- cubic ScAg7 [No. 225]: r2SCAN shear modulus 35.1 GPa, modulus of elasticity 94.0 GPa, Poisson ratio 0.34, crystal density 9.33 g/cc, bulk modulus of elasticity 97.8 GPa, elastic anisotropy (universal index) 1.3